crystal & space group & system & method & remark & total magnetic moment per atom [μB/atom] & observed \\
\hline
TiNiCo$_{4}$ & F$\bar{4}$3m, no. 216 & - & DFT (PBEsol) & - & 0.88 & - \\
Ti$_{2}$Mn$_{2}$Ru & R$\bar{3}$m, no. 166 & - & r2SCAN+rVV10 & doubtful & 0.90 & - \\
Ir2PtNi & I-4m2 & on the lattice of Ir2CoNi & HSE06 hybrid DFT & - & 0.31 & - \\
gamma′-trinickel aluminide & - & +3.6% equibiaxial strain in (110), other strain components zero & HISS & - & 0.32 & unstrained Ni3Al (Pm-3m): saturation moment per atom = 0.0563 μB (magnetization measurement) \\